Computed values

Mn2FeOF5 (P-421m) / r²SCAN+U / calculated bandgap: 1.7 eV
monoclinic Cd$_{2}$VO$_{3}$(PO$_{4}$) (Cm, no. 8) / B3LYP / total magnetic moment per atom: 0.0 μ_B/atom
ScTc (Pm-3m), no spin / r2SCAN / heat of formation: 0.0 eV/atom
Tl2CoMnCl6 (No. 123) / r²SCAN+U+rVV10 / V/N: 24 Å³/atom
CrB-type niobium monoboride (Cmcm, no. 63) / PBE / total magnetic moment per atom: 0.0 μ_B/atom
monoclinic RbSn$_{2}$IF$_{4}$ (C2/m, no. 12) / HSE06 / calculated bandgap: 3.3 eV
NdPd2Ag5 (No. 139) / r2SCAN / V/N: 18 Å³/atom
rhombohedral AgRuO$_{3}$ (R-3c, no. 167) / r²SCAN+rVV10 / density ρ: 6.82 g cm⁻³ / formation energy with respect to competing phases: -5 meV/atom / atomization energy per atom: 4.51 eV/atom
tetragonal La$_{2}$Co$_{2}$Ni$_{2}$P$_{3}$ (I-4m2, no. 119) / r2SCAN / shear modulus: 68 GPa / modulus of elasticity: 174 GPa
Ni2WSi (P3m1) / r2SCAN / V/N: 12 Å³/atom
antifluorite Li2S (Fm-3m) / r2SCAN / calculated direct gap E$_{g}$^dir: 4.96 eV
Th2S3-type titanium sesquioxide (Pnma, no. 62) / PBE / density ρ: 5.14 g cm⁻³ / formation energy with respect to competing phases: 57 meV/atom / atomization energy per atom: 6.82 eV/atom / electronic density of states at the Fermi level N(E$_{F}$): 0.43 per eV per atom [lab value: Ti2O3 (R-3c): cohesive energy 6.7 eV per atom (heat of atomization of crystalline solid); Ti2O3 (hexagonal, R-3c): density 4.6 g/cm³ (theoretical density)]
KNbTe2 (P21/m) / r2SCAN / total magnetic moment per atom: 0.0 μ_B/atom
rhombohedral VTcI$_{6}$ (R3, no. 146) / r²SCAN+rVV10 / calculated direct gap E$_{g}$^dir: 0.37 eV
tetragonal SrMnCl$_{4}$ (I4$_{1}$/a, no. 88) / r²SCAN+U, Reuss's bound at 300 K / B$_{Reuss}$ at 300 K at the r2SCAN+U level: 33 GPa
LiMnVF6 (P321) / r²SCAN+U / total magnetic moment per atom: 0.3 μ_B/atom
KI3 (Pnma) / r²SCAN+rVV10 / B$_{0}$: 13 GPa
tetragonal Ti$_{2}$Ru$_{4}$SiB (P4/mmm, no. 123) / r2SCAN / total magnetic moment per atom: 0.0 μ_B/atom
orthorhombic YOs$_{2}$Ga$_{3}$ (Cmmm, no. 65) / r2SCAN / heat of formation: -0.3 eV/atom
orthorhombic Rb$_{5}$Cd$_{2}$Tl$_{11}$ (Amm2, no. 38) / r2SCAN / heat of formation: -0.2 eV/atom
PaSiO4 (I41/amd) / r2SCAN / B$_{0}$: 186 GPa
tetragonal NaLiGa$_{2}$Te$_{4}$ (I-4, no. 82) / r²SCAN+rVV10 / V/N: 32 Å³/atom
CuCl2 (I41/a) / r²SCAN+rVV10 / heat of formation: -0.8 eV/atom [lab value: CuCl2 (C2/m): formation enthalpy -220.1 kJ/mol (298 K)]
tetragonal scandium orthoniobate (P4/nbm, no. 125) / r2SCAN / density ρ: 5.19 g cm⁻³ / atomization energy per atom: 6.96 eV/atom